Pt$_4$Ni$_5$ intermetallic (space group C2/m) by GGA-PBEsol -> B$_0$ 247 GPa